Calculated properties

DFT-PBEsol run on Ca₂Cs₂PAs (I-4m2) finished: enthalpy of formation = -0.85 eV atom⁻¹
SevenNet-l3i5 (machine-learned potential) run on ordered PbSi₀.₂₅Ge₀.₇₅ (R3m) (remark: doubtful: it relaxed to a cell whose proportions differ from the given one's by over 8%) finished: enthalpy of formation = 0.22 eV atom⁻¹
DFT-PBEsol run on Sc₂InGa₂N₅ (scandium indium gallium nitride) (P-1) finished: enthalpy of formation = -0.82 eV atom⁻¹
MS-PBEl run on intermetallic Mn₂Pt₃Ni₃ (P1) (remark: doubtful: it includes the strain energy of another functional's geometry) finished: enthalpy of formation = -0.15 eV atom⁻¹
PET-MAD-S 1.6 (machine-learned potential) run on ZnAg₂Br₂I₂ (P1) finished: enthalpy of formation = -0.71 eV atom⁻¹
DFT-r2SCAN run on CuWS₄ (copper tungsten sulfide) (P2/c) finished: enthalpy of formation = -0.32 eV atom⁻¹
MACE-MPA-0 (machine-learned potential) run on RhPt4Ag3 (P3m1) finished: enthalpy of formation = 0.07 eV atom⁻¹
vdW-DF-C09 run on Pb₄Sn₃Se₇ (lead tin selenide) (R3m) (remark: doubtful: it includes the strain energy of another functional's geometry) finished: enthalpy of formation = -0.59 eV atom⁻¹
DFT-HSE06 run on Tl₂YBiS₄ (thallium yttrium bismuth sulfide) (P2/m) finished: enthalpy of formation = -1.03 eV atom⁻¹
DFT-HSE06 run on intermetallic Y₆PdIn₂ (P-62m) (remark: doubtful: it includes the strain energy of another functional's geometry) finished: enthalpy of formation = -0.55 eV atom⁻¹
DFT-PBEsol run on Cd₃Hg₂Se₃Te₂ (R3m) finished: enthalpy of formation = -0.34 eV atom⁻¹
r2SCAN+rVV10 run on Pt₂Ti₂Se₇Te (P3m1) (remark: doubtful: it includes the strain energy of another functional's geometry) finished: enthalpy of formation = -0.84 eV atom⁻¹
LAK run on Y3HfO (Pm-3m) finished: enthalpy of formation = -1.08 eV atom⁻¹
r2SCAN+D3(BJ) run on AgH₄C₂N₃Te₂ (P2₁/c) finished: enthalpy of formation = 0.00 eV atom⁻¹
mBEEF run on CrAs3Se6S2 (C2/m) (remark: doubtful: it includes the strain energy of another functional's geometry) finished: enthalpy of formation = -0.12 eV atom⁻¹
DFT-HSE06 run on Co3FeNi4 (Cm) (remark: doubtful: it includes the strain energy of another functional's geometry) finished: enthalpy of formation = -0.11 eV atom⁻¹
DFT-r2SCAN run on Pd₂Ge₂TeSe (P2₁) finished: enthalpy of formation = -0.34 eV atom⁻¹
DFT-HSE06 run on Rb₂SrSn₂S₄ (rubidium strontium tin sulfide) (C2/m) finished: enthalpy of formation = -1.14 eV atom⁻¹
DFT-HSE06 run on CsRbSn₂O₃ (cesium rubidium tin oxide) (R-3m) finished: enthalpy of formation = -1.43 eV atom⁻¹
PET-OMAD-S (machine-learned potential) run on Ga₃Al₂P₄As (R3m) finished: enthalpy of formation = -0.44 eV atom⁻¹
MACE-MPA-0 (machine-learned potential) run on Co₂Si₃ (cobalt silicide) (P-4c2) finished: enthalpy of formation = -0.35 eV atom⁻¹
DFT-r2SCAN run on AuAgBaSiTe₃Se (P1) finished: enthalpy of formation = -0.70 eV atom⁻¹
DFT (LDA) run on ordered Hf₀.₅Zr₀.₅Al₂ (F-43m) finished: enthalpy of formation = -0.50 eV atom⁻¹
DFT-r2SCAN run on Mn7Si (Fm-3m) finished: enthalpy of formation = 0.09 eV atom⁻¹